{"compound": "SrGaSiH", "space_group": "P3m1, No. 156", "method": "GW (G0W0 from LDA)", "calculated minimum direct band gap [eV]": 1.536}